diamond cubic Si (space group Fd-3m), Se on Si's site next to a vacancy of Si, charge +1, spin 1/2, about Cs symmetry, nucleus: Si with 3 Si at 2.36 to 2.48 Å, 3.68 Å from the atom with the most spin, mean of 2 alike by HSE (remark: the isotropic part lacks core polarization) -> principal ²⁹Si hyperfine value (smallest in size) -32.5 MHz, principal ²⁹Si hyperfine value (middle in size) -34.2 MHz, principal ²⁹Si hyperfine value (largest in size) -40.4 MHz
β-silicon nitride, complex of a N-site vacancy and a Ti dopant on a Si site, charge -2, spin 1/2, on the N site with 3 Si at a mean 1.74 Å, about Cs symmetry, nucleus: Si with 4 N at 1.68 to 1.75 Å, 3.29 Å from the atom with the most spin by HSE (remark: the isotropic part lacks core polarization) -> principal ²⁹Si hyperfine value (smallest in size) -24.4 MHz, principal ²⁹Si hyperfine value (middle in size) -24.7 MHz, principal ²⁹Si hyperfine value (largest in size) -29.3 MHz